We ran r²SCAN+rVV10 on a gain peak (mostly the antisymmetric C-H stretch of CH2 bonded to two C; the lower in wavenumber of 2 such) in the infrared difference spectrum (after less before, reacting groups only, field normal to the surface, 20 cm-1 line width) of the step O-H* + Ir(MeCp)(chd) → O-Ir(chd)* + MeCpH (chd = 1,3-cyclohexadiene) on hydroxylated α-cristobalite SiO₂(101) (single silanols, 4.9 OH/nm²) (in-plane cell area of 1.6 nm²) (remark: such values missed their lab check in r2SCAN+rVV10; the product may have lower forms) and found that its harmonic frequency is 3062 cm⁻¹.

We ran rev-vdW-DF2 on the band of the bend of OH bonded to two Hf (the 3rd highest in wavenumber of 3 such; 4 modes per cell) on hydroxylated m-HfO₂(001) surface at a bridging OH coverage of 7.6 nm⁻² (in-plane cell area of 1.1 nm²) (remark: such values missed their lab check in r2SCAN+rVV10; less sure, as it couples to atoms that were held) and found that its mean harmonic wavenumber weighted by IR intensity is 635 cm⁻¹.

We ran r²SCAN+rVV10 on the band of the scissor of NH2 bonded to Si (6 modes per cell) at the reacting site before the step N-H* + HfCl4 → N-HfCl3* + HCl on β-Si₃N₄(101̄0) with NH₂ and NH coverages of 4.5 and 4.5 nm⁻² (in-plane cell area of 1.3 nm²) (remark: such values missed their lab check in r2SCAN+rVV10) and found that its mean harmonic wavenumber weighted by IR intensity is 1582 cm⁻¹ and its harmonic frequency ω of the deuterated analog (D for H) is 1179 cm⁻¹.